{"formula": "Cp2Ru + HCOOH thermal ALD of Ru on an Ru(0001) substrate", "case": "doses: 10 Pa for 2 s then 100 Pa for 10 s, with 5 s purges", "xc": "a mean-field microkinetic model on optB88-vdW//rev-vdW-DF2 (worse than guessing on published processes)", "remark": "this model missed its lab check; the model has no sink for the precursor's carbon, so any that stays limits growth; self-limited growth; the cycles swing, perhaps falsely, and their mean is taken", "net GPC (Ru, 400 °C) [atoms/nm²]": 0.49}